Simulation summary

compound	space group	case	functional	remark	result
Ge3Si	#186	(10-10) slab, slab thickness 13.9 Å, H-passivated	PBE	-	E_vac − E_VBM 4.38 eV
NiIr3Ge2Si2	#42	-	PBE	doubtful: the cell and its end members may not have kept one structure	mixing energy relative to Ni2GeSi and Ir2GeSi in the Pmm2 structure 1.044 meV atom⁻¹
Cd2HgF6 (cadmium mercury fluoride)	#71	(100) slab, thickness t = 3.8 Å	PBEsol	-	mean nearest-neighbor separation 2.256 Å; vertical distance between the film's topmost and bottommost nuclei 2.103 Å; minimum nearest-neighbour distance 2.231 Å
TaNb2C3 (tantalum niobium carbide)	#139	-	PET-OMat-S (machine-learned potential)	-	mean atomic volume 11.4 Å³ per atom